Formula & System & Method & Reacting Cu-O bond length in reactant 1 [angstrom] & Mayer bond order (MBO) of the reactive Cu–O bond in the first reactant & q(Cu) (Hirshfeld, reactant 1) [e] & H–N bond length (reacting bond, second reactant) [angstrom] & H–N Mayer bond order in the second reactant (reacting bond) \\
\hline
gas-phase protolysis Cu(dmap)2 + N2H4 → Cu(NH2NH)(dmap) + Hdmap & Hdmap: 1-dimethylamino-2-propanol, dmap: 1-dimethylamino-2-propoxide & ωB97X-D3(BJ) & 1.88 & 1.17 & 0.57 & 1.02 & 0.99 \\